ωB97M-V/SMD//B3LYP-D4 predicts that the aqueous cleavage of the Si-H bond of SiH(GeH3)2-H (a cluster model of SiGe) by F⁻ (3 further explicit waters, etchant at 1 mol/L, associative path) (remark: this method missed its lab check) has an electronic energy change on forming the reactant complex from the isolated reactants of -21.9 kJ mol⁻¹, a relative electronic energy of TS1 (Si–F bond forming, separated reactants = 0) of -9.2 kJ mol⁻¹, an electronic energy ΔE of the addition intermediate referenced to the free reactants of -15.7 kJ mol⁻¹, an electronic energy of TS2 (Si–H bond cleavage and H transfer) relative to separated reactants of 67.5 kJ mol⁻¹ and an electronic energy of the product complex relative to the isolated reactants of -58.9 kJ mol⁻¹. r²SCAN predicts that AlRu(211) (Pm-3m, No. 221) (15.8 Å thick slab, relaxed (1×1) surface cell, cleaved between planes 1.22 Å apart, both surfaces terminated by Ru and Al, Ru atom 2.36 Å below the topmost atom) (remark: r2SCAN probably overstates the clean faces' magnetism) has an out-of-plane displacement Δz from the bulk site (positive outward) of -0.02 Å, an in-plane displacement from the bulk position of 0.02 Å, a Bader charge of -2.22 e, a closest Ru-Al contact of 2.478 Å and a local magnetic moment of 0.09 μ_B. HSE06 on r²SCAN+rVV10 geometries predicts that a free-standing (011) film of 8 cation layers cut from polar orthorhombic (Pca21) HfO2 (polar axis c, with 1 × (O added as a peroxide) on each face per 37 Å² cell) (remark: not checked against measurements) has an E(parent bulk) − E(monoclinic P21/c bulk) of 72.4 meV per cation. RPBE predicts that $\mathrm{Mg_{Sc}}$ in L12 ScAl$_3$ (remark: not checked against measurements) has a diagonal component of the isotropic elastic dipole tensor, P$_{11}$ = P$_{22}$ = P$_{33}$ (positive for lattice expansion) of 1.1 eV. r²SCAN predicts that the symmetric tilt grain boundary in hcp Os with tilt axis [1-100] and grain boundary plane (11-24) has a minimum Os-Os distance of 2.38 Å. LAK on r²SCAN geometries gives an O atom (bonded to 1 In, 1 Ga and 1 Zn; 3.36 Å from the defect) at interstitial H (charge +1; as a hydroxyl; nearest metals Ga at 2.4 Å, Ga at 2.5 Å, Ga at 2.5 Å, Ga at 2.6 Å and Zn at 2.8 Å) in a-InGaZnO$_4$ (low density, 5.24 g/cc) (remark: such values missed their lab check; a learned potential made the glass; the sign means little, as η is near 1) a ¹⁷O NMR quadrupolar coupling parameter C_Q of -3.70 MHz. transition-state theory on r²SCAN+rVV10 gives the reaction O-H* + MoO2Cl2 → O-MoO2Cl* + HCl at a full inhibitor layer of pyrrole (bound by pyrrole + OH* → C4H4N* + H2O; 2.7 per nm²) on amorphous Al2O3 with 7.2 OH per nm² (1.11 nm² cell, gas at 10 Pa) (remark: not checked against measurements; one patch of a glass that a learned potential made; the slab has a lower form; with estimated vibrations) an Arrhenius activation energy for reaction from the adsorbed state (400 °C) of 1.21 eV, a log10 of the frequency factor for reaction of the adsorbed molecule in s⁻¹ at 400 °C of 13.2, a log10 k$_{fwd}$ (k$_{fwd}$ in s⁻¹, adsorbed reactant) at 400 °C of 4.2, a log10 of the rate constant of the reverse reaction in s⁻¹ at 400 °C of 10.3 and a log10 of the reactive sticking coefficient at 400 °C of -5.6. spin-polarized r²SCAN+rVV10 on geometries relaxed without spin predicts that (001)-oriented polar orthorhombic Hf$_{0.5}$Zr$_{0.5}$O$_2$ (space group Pca2_1) between short-circuited oxygen-terminated RuO$_2$(100) electrodes (8 cation planes thick, ordered alloy, rutile RuO2 strained to fit the film, abrupt single-domain model, polarization counted from cubic fluorite, polarized from bottom to top, with one O moved from the film's outermost layer into the electrode at the top interface, one per 79 Å², neutral cell) (remark: not checked against measurements; an energy is sensitive to spin; the moved atom left the layer that it was put in; the defect is spread over several sites; an unfinished lab check has two electrodes in the wrong order; the film became distorted at an interface) has a ΔE for O transfer (film → electrode) of 4.79 eV.